compound  space group  method  remark  energy of formation [eV per atom]
orthorhombic WCoGe  Pnma  GGA-PBEsol  -  -0.1
monoclinic Bi2Se3O10  C2/c  LDA  doubtful: it includes the strain energy of another functional's geometry  -1.2
cubic Co2ZnSi  Fm-3m  GGA-PBEsol  -  -0.4
orthorhombic ZrCrMo5P4  Amm2  r²SCAN  doubtful  -0.6
orthorhombic TaV3Pt4  Fmm2  SevenNet-0 (machine-learned potential)  -  -0.6
cubic Cs2KMoBr6  Fm-3m  optPBE-vdW  -  -1.6
tetragonal Pt8Cu3Ag  P-4m2  GGA-PBEsol  -  0.2
Sr6Rh2Ag  P-31m  GGA-PBEsol  -  -0.1
trigonal Cu2FeAlO4  P-3m1  r²SCAN+rVV10  doubtful: it includes the strain energy of another functional's geometry  -1.8
monoclinic Ag2Se2S  C2/m  SG4  -  0.0
HfZr2N  Immm  MACE-MPA-0 (machine-learned potential)  -  -0.9
Rb2Na3Br5  C2/m  r²SCAN+D3(BJ)-ATM  -  -2.0